Formula, Space group, System, Theory, Remark, Result
bismuth indium telluride (BiIn3Te6), -, "neutral v_Te (site 4 of 6) in a sheet, 40-atom supercell", DFT-LDA, doubtful, work function 5.0 eV
HfZrCTe, P-3m1, "(11-20) surface, 8.7 Å film", MS1, -, work function 3.9 eV
AgC6F5, Cmcm, "B_C (site 1 of 4), doped with 8.33% boron", rVV10, doubtful, largest atomic spin magnetic moment 0.061 Bohr magnetons
HfCrPt6, P4/mmm, "Nb substituting for Hf, 1 in 4", DFT (PBEsol), -, cell parameter a 3.929 Å; c 7.841 Å; ⟨d⟩ from the doped site to its 12 NNs 2.769 Å; ΔV_atom/V_atom -0.299 %